Computed values

We ran transition-state theory on r2SCAN+rVV10 on the reaction O-H* + Ru(acac)2(CO)2 → O-Ru(acac)(CO)2* + Hacac (Ru(acac)2(CO)2 = bis(acetylacetonato)dicarbonylruthenium) at a full inhibitor layer of acetic acid (bound by AcOH + OH* → C2H3O2* + H2O; 3.4 per nm²), less one molecule per cell, on a-SiO2 with an OH site density of 4.1 sites/nm² (10 Pa gas pressure, 1.45 nm² cell) (remark: not checked against measurements; one patch of a glass that a learned potential made; the slab has a lower form; with estimated vibrations) and found that its log10 of the rate constant of desorption of the gaseous product in s⁻¹ (250 °C) is 8.8 and its log10 of the reaction probability per collision (250 °C) is -11.8.